Calculated properties

| Crystal | Symmetry | System | Functional | Remark | Result |
|---|---|---|---|---|---|
| rhombohedral tantalum disulfide | R$\bar{3}$m | Mn-for-Ta substitution, 1 in 8 | rVV10 | - | substitution energy 1.44 eV |
| orthorhombic sodium nickel oxide(0 1 0) surface | Pmmn | 11.3 Å film | DFT (r2SCAN) | - | work function 4.11 eV |
| trigonal Ga$_3$N$_2$P(11$\bar{2}$0) surface | P3m1 | 5.1 Å film | DFT (r2SCAN) | - | ionization potential 5.38 eV |
| monoclinic SnAl$_7$Ag$_8$ | Cm | far pair | DFT (r2SCAN) | - | shortest distance between the two Sn atoms 4.846 Å |
| In5PAs4 | Imm2 | (100) surface, 6.4 Å film | MS0 | - | ionization potential 5.10 eV |
| monoclinic Co$_3$Ru$_2$(1 0 0) surface | C2/m | 3.6 Å film | DFT (LDA) | - | calculated band gap 0.00 eV |
| tetragonal AlNiRuNb | I$\bar{4}$m2 | - | DFT (r2SCAN) | - | lattice constant a 4.020 Å; lattice constant c 6.930 Å; density 8.294 g/cm³; mean distance to the nearest neighbour 2.654 Å; shortest distance between two atoms 2.654 Å |
| ZrSn4S10 | C2/m | - | HSE06+D3(BJ) | doubtful | mean electron effective mass 1.29 electron masses |
| MoCs$_2$OF$_5$ | - | thin film exposing the (100) face, about 10 Å thick ({110} on the underlying cubic axes), with Cl for the outermost F | DFT (r2SCAN) | - | largest spin moment on one atom 0.533 μB |
| Y2PdGa | Fm-3m | (110) surface, 12.4 Å film | hybrid DFT (HSE06) | - | calculated band gap 0.00 eV |
| monoclinic Al$_2$PdLa$_2$ | C2/m | - | DFT-PBEsol | - | elastic Debye temperature 219.8 K |
| tetragonal Zn$_3$Fe$_2$V | P4/mmm | - | DFT-PBEsol | - | volume 12.4 Å³ per atom |
| IrB | Cmcm | Mn substituting for Ir, 1 in 16 | DFT (r2SCAN) | - | substitution energy 1.21 eV |
| rhombohedral NbScMg$_2$O$_6$ | R3 | Hf-for-Nb substitution, 1 in 4 | DFT (r2SCAN) | doubtful | substitution energy 0.85 eV |
| triclinic GaAl$_3$Ag$_4$Te$_8$ | P1 | - | hybrid DFT (HSE06) | - | density 5.463 g/cm³; mean distance to the nearest neighbour 2.673 Å; lattice constant a 7.568 Å; lattice constant b 8.411 Å; lattice constant c 8.397 Å; mean distance from Ga to its 4 nearest neighbours 2.645 Å |
| orthorhombic Ti$_4$La$_3$SrO$_{12}$ | Pmm2 | neutral Sr on the La site (site 3 of 3), 40-atom cell | DFT (r2SCAN) | - | mean outward shift of the defect site's first shell of neighbours 0.064 Å; largest shift of a host atom 0.083 Å |
| tetragonal ZrSc$_4$ | I4/m | - | DFT-PBEsol | - | density of states within about 0.2 eV of the Fermi level 1.392 states/eV per atom; shear modulus (Hill average) 30.86 GPa; Young's modulus (Hill average) 79.42 GPa; elastic constant C11 96.48 GPa; elastic constant C12 42.04 GPa; elastic constant C13 48.39 GPa |
| monoclinic TiZrSe$_2$Te$_2$ | Pm | two-dimensional (2D) nanosheet, 1 layer | rVV10 | doubtful | density of states within about 0.2 eV of the Fermi level 0.310 states/eV per atom |
| rhombohedral manganese(II) nitride(0001) surface | R$\bar{3}$c | 6.8 Å film | r2SCAN+rVV10 | doubtful: it includes the strain energy of another functional's geometry | surface energy 1.63 J/m² |
| hexagonal Fe$_6$Ge$_2$P | P$\bar{6}$2m | - | MACE-MPA-0 (machine-learned potential) | - | lowest optical phonon at the zone centre (negative if imaginary) 58.67 cm⁻¹ |
| TaNb3C2N2 | P-6m2 | neutral Ta vacancy, 32-atom cell | hybrid DFT (HSE06) | - | density of states within about 0.4 eV of the Fermi level 0.274 states/eV per atom |
| trigonal Zn$_7$MgS$_4$Se$_4$ | P3m1 | neutral Li in an interstitial position, 48-atom cell, from the pure elements | MACE-MPA-0 (machine-learned potential) | - | formation energy -0.41 eV |
| rhombohedral CoRuTa$_2$Si$_2$ | R$\bar{3}$m | - | DFT (r2SCAN) | - | volume 16.2 Å³ per atom |
| Ga2AlN3 | C2221 | neutral Ga vacancy (site 1 of 2), 48-atom cell, from the pure elements | DFT (r2SCAN) | - | formation energy 7.45 eV |
| AuCu2AlS4 | I-42m | neutral Al vacancy, 32-atom cell | DFT (r2SCAN) | - | density of states within about 0.4 eV of the Fermi level 0.660 states/eV per atom |
| rhombohedral HgB$_2$SnO$_6$ | R$\bar{3}$ | neutral B vacancy, 40-atom cell | GW (G0W0 from r2SCAN) | - | calculated gap between filled and empty levels 2.023 eV |
| tetragonal Hf$_5$Te$_4$(1 1 0) surface | I4/m | 15.0 Å film | r2SCAN+rVV10 | - | surface energy 0.75 J/m² |
| BaMgAu2Ga | I-4m2 | - | AM05 | - | density of states within about 0.4 eV of the Fermi level 0.514 states/eV per atom |
| trigonal ZnPtSc | P31m | neutral Sc on the Zn site, 27-atom cell | DFT-PBEsol | - | density of states within about 0.4 eV of the Fermi level 0.669 states/eV per atom |
| tetragonal Zr$_3$Te(1 1 0) surface | P4/mmm | 5.2 Å film | SCAN+rVV10 | - | density of states within about 0.2 eV of the Fermi level 1.397 states/eV per atom |
| cubic Ir$_2$Ba(0 0 1) surface | P4$_3$32 | 6.7 Å film | SevenNet-l3i5 (machine-learned potential) | - | surface energy 1.31 J/m² |
| B2 AlPd | - | Pt-for-Al substitution, 1 in 16 | hybrid DFT (HSE06) | - | density of states within about 0.4 eV of the Fermi level 0.221 states/eV per atom |